Task: estimate the optB88-vdW result for the Mg-Pd-Au-Zn compound Mg$_{3}$PdAu$_{5}$Zn$_{3}$ (#44).
Answer: density of electronic states g(E) within roughly 0.4 eV on either side of the Fermi level 0.260 states/eV per atom